Compound  Symmetry  Case  Functional  Remark  Result
KLiHI  P4mm  -1.5% biaxial strain in the (100) plane  DFT (PBE)  doubtful  hole effective mass (harmonic mean over directions) 0.668 m_0
TiF2Cl2  #65  +1% biaxial strain in the (010) plane  r2SCAN+D3(BJ)  doubtful  hole effective mass (harmonic mean over directions) 1.536 m_0
tetragonal ZrOS  P4/nmm  +1.5% biaxial strain in the (001) plane, other dimensions held  DFT-LDA  -  hole effective mass (harmonic mean over directions) 0.441 m_0; strain energy Es 8.216 meV per atom; average in-plane normal stress (+ tensile, − compressive) 6.427 GPa
WSSe  Cm  +1.6% biaxial strain in the (100) plane  GFN1-xTB (tight binding)  -  hole effective mass (harmonic mean over directions) 0.656 m_0; strain energy Es 6.066 meV per atom; average in-plane normal stress (+ tensile, − compressive) 3.307 GPa
ZrSn2S3Se3  -  two-dimensional (2D) nanosheet, on the lattice of TiSn2S3Se3  DFT (PBE)  -  hole effective mass (harmonic mean over directions) 0.208 m_0
corundum-type In2O3  -  -1.6% biaxial strain in the (0001) plane  PBE+D3  doubtful  hole effective mass (harmonic mean over directions) 1.370 m_0
Y2Mn2O7  Fd-3m  +1% biaxial strain in the (110) plane  DFT (PBEsol)  doubtful  hole effective mass (harmonic mean over directions) 1.867 m_0
PbGeI4  #12  -  DFT (PBE)  -  hole effective mass (harmonic mean over directions) 0.703 m_0
Mo4SeTe7  #156  -  DFT (PBE)  -  hole effective mass (harmonic mean over directions) 1.581 m_0
InAlO3  #12  -  DFT (PBE)  doubtful  hole effective mass (harmonic mean over directions) 0.838 m_0
BiScO3  #161  -1.5% biaxial strain in the (0001) plane  mBJ  doubtful  hole effective mass (harmonic mean over directions) 2.063 m_0
SnPbSi2O8  #47  on the lattice of SnGeSi2O8  DFT (PBEsol)  -  hole effective mass (harmonic mean over directions) 1.289 m_0
ZnSnO3  #155  -  DFT (PBEsol)  -  hole effective mass (harmonic mean over directions) 1.602 m_0
demicheleite-(I) (BiSI)  -  -  r2SCAN+rVV10  -  hole effective mass (harmonic mean over directions) 0.969 m_0
Ga5PAs4  #160  +1% biaxial strain in the (0001) plane  PBE+D3(BJ)  -  hole effective mass (harmonic mean over directions) 0.095 m_0
HfAsI  #156  -  GLLB-SC  -  hole effective mass (harmonic mean over directions) 2.651 m_0